DFT results

Task: estimate the ωB97X-D3(BJ) result for gaseous Sc(NHMe)3⁻ (doublet, anion of: tris(methylamido)scandium) (remark: the ion is at best metastable).
Answer: net Hirshfeld charge on the Sc atom 0.10 e, Hirshfeld charge on each methylamido ligand -0.36 e, Hirshfeld spin population on the Sc atom 0.89 and Hirshfeld spin population on each methylamido ligand 0.04